Calculated properties

r2SCAN on r2SCAN+rVV10 geometries predicts that an In atom (bonded to 3 Ru of the surface) of reacted InCl3 (split into In (on Ru) and 3 × Cl (on Ru)) on Ru(0001), with a quarter layer of O in hcp hollows (2×2) (coverage 0.99 per nm²) (remark: other products may be lower) has a Bader charge of In (ground state) of 0.68 e, a Bader charge of In (with the core hole, counting its charge) of 0.90 e and an adsorbate's gain of Bader electrons with the core hole (which overstates the charge transfer) of 0.81. r2SCAN (VASP) predicts that indium at a substitutional silicon site at the extrinsic stacking fault on the (111) plane in Si in Fd-3m (charge state -1) has a Bader charge of In (on the site nearest the fault plane) of 0.2 e, a shortest In-Si distance (on the site nearest the fault plane) of 2.510 Å, a displacement of In off its site (on the site nearest the fault plane) of 0.01 Å, a Bader charge of In (far from the fault) of 0.2 e, a shortest In-Si distance (far from the fault) of 2.511 Å and a displacement of In off its site (far from the fault) of 0.00 Å. r2SCAN on r2SCAN+rVV10 geometries predicts that a surface In atom (bonded to 5 O, and to O of the adsorbate; 1.7 Å below the adsorbate-free surface's top heavy atom; one of 3 alike) beside the adsorbed product of the step OH* + MeSO3H → O3SMe* + H2O on hydroxyl-terminated bixbyite In2O3(111) with 3.4 bridging OH groups per square nanometer (coverage 0.56 × 10¹⁴ cm⁻²) (remark: the product may have lower forms) has a Bader charge of In (ground state) of 1.94 e, a Bader charge of In (with the core hole, counting its charge) of 2.37 e and a range of the initial-state In 3d5/2 shifts over the like atoms (highest less lowest) of 0.31 eV. r2SCAN meta-GGA gives an added In atom in a-Ta2N (initially placed in the largest voids and relaxed, averaged over sites) (remark: a learned potential made the glass) a Bader charge of In (at rest) of -0.42 e, a Bader volume of In (at rest) of 19.8 Å³, a magnetic moment of In (at rest) of 0.0 μB and a distance from In to its nearest atom (at rest) of 2.64 Å. r2SCAN on r2SCAN+rVV10 geometries gives a surface In atom (bonded to 4 O, and to Cl of the adsorbate; 1.4 Å below the adsorbate-free surface's top heavy atom) beside intact adsorbed InCl3 on a-InGaZnO4 (6.9 OH/nm²) (coverage 0.86 × 10¹⁴ cm⁻²) (remark: one small patch, and a learned potential made the glass; the surface is metastable, as it has a lower form; partly dissociated, with a bond stretched by over 18%; a bond of the surface opens) a Bader charge of In (ground state) of 1.90 e and a Bader charge of In (with the core hole, counting its charge) of 2.32 e. r2SCAN meta-GGA gives substitutional nitrogen on the phosphorus site (NP) in ZB InP (charge 0, atom: In with 1 N at 2.25 Å and 3 P at 2.59 Å, 2.2 Å from the defect) a Bader charge of In (ground state) of 0.96 e and a change in the Bader charge of In (from the perfect crystal) of 0.14 e. r2SCAN meta-GGA predicts that an added In atom in a-Al2O3 (for q = +1, averaged over cells with only the lowest-energy site of each counted) (remark: a learned potential made the glass) has a Bader charge of In of 0.81 e and a net spin moment of 0 μB.